First-principles data

## Tl8S3Cl2 (100) surface in C2/m, no. 12
r²SCAN+rVV10 results
surface energy per unit area: 0.25 J m⁻²

## InBiO2 (21-30) surface in P6_3/mmc, no. 194
DFT-r2SCAN results
surface energy per unit area: 0.82 J m⁻²

## Sn2Sr5As6 (100) surface in Pbam, no. 55, alternative termination
r²SCAN+rVV10 results
remark: may be polar
surface energy per unit area: 0.75 J m⁻²

## Ga2HgGeAs4 (102) surface in I-42m, no. 121
r²SCAN+rVV10 results
surface energy per unit area: 0.72 J m⁻²

## ScTlS2 (0001) surface in P6_3/mmc, no. 194
DFT-r2SCAN results
surface energy per unit area: 0.17 J m⁻²

## rhombohedral barium titanium oxide (21-31) surface
DFT-r2SCAN results
surface energy per unit area: 1.21 J m⁻²

## MgGeTeO6 (0001) surface in P312, no. 149
DFT-r2SCAN results
remark: may be polar
surface energy per unit area: 2.26 J m⁻²

## Ga4SnSb2Se in I-42m, (100) surface
r²SCAN+rVV10 results
surface energy per unit area: 0.69 J m⁻²

## Cu2AgAsTe4 (211) surface in I-4, no. 82
r²SCAN+rVV10 results
surface energy per unit area: 0.41 J m⁻²

## Ga2Pd2Sr (104) surface in P4/nmm, no. 129
DFT-r2SCAN results
surface energy per unit area: 1.01 J m⁻²

## Al3FeMn2 (11-2) surface in C2/m, no. 12
DFT-r2SCAN results
surface energy per unit area: 1.58 J m⁻²

## Bi in C2/m, (11-1) surface
r²SCAN+rVV10 results
remark: perhaps lowered by a distortion
surface energy per unit area: 0.43 J m⁻²
measured: Bi (phase not stated): mean surface energy 0.501 J/m² (509 to 518 K)

## Na2Cs2B10O17 (100) surface in C2/c, no. 15
DFT-r2SCAN results
surface energy per unit area: 0.37 J m⁻²

## Bi2OF4 (100) surface in C2/c, no. 15
DFT-r2SCAN results
surface energy per unit area: 0.33 J m⁻²

## AlLa5Te4 (001) surface in I4/m, no. 87
DFT-r2SCAN results
surface energy per unit area: 0.50 J m⁻²

## Au3Pd4Mn (116) surface in I4/mmm, no. 139
DFT-r2SCAN results
surface energy per unit area: 1.40 J m⁻²

## Hf5O2N5 (101) surface in C2/m, no. 12
DFT-r2SCAN results
surface energy per unit area: 1.49 J m⁻²

## InY3O6 (111) surface in Ia-3, no. 206
DFT-r2SCAN results
surface energy per unit area: 1.01 J m⁻²

## Nb5Si3 (pentaniobium trisilicide) in I4/mcm, no. 140, (111) surface
DFT-r2SCAN results
surface energy per unit area: 2.39 J m⁻²

## HgCu2SiSeS3 (11-1) surface in Cm, no. 8
DFT-r2SCAN results
surface energy per unit area: 0.43 J m⁻²

## CaCu5-type Cu5Y (0001) surface in P6/mmm, no. 191
DFT-r2SCAN results
surface energy per unit area: 1.57 J m⁻²

## ZnYPO (0001) surface in R-3m, no. 166
DFT-r2SCAN results
surface energy per unit area: 0.54 J m⁻²

## Pa2NdO6 (01-11) surface in P-3m1, no. 164
r²SCAN+rVV10 results
surface energy per unit area: 1.15 J m⁻²

## orthorhombic dicobalt phosphide (102) surface
DFT-r2SCAN results
surface energy per unit area: 2.04 J m⁻²